Simulation summary

| crystal | symmetry | theory | result |
|---|---|---|---|
| LaLuO3 | P3m1 | r2SCAN | heat of formation -3.68 eV/atom |
| RbBe2F5 | P321 | r2SCAN0 | total magnetic moment per atom 0.00 μB/atom |
| PtBe2 | P4/nmm | r2SCAN | shear modulus G 51 GPa; Young's modulus 138 GPa |
| LiScSi | P-62m | r2SCAN | shear modulus G 58 GPa; Young's modulus 136 GPa |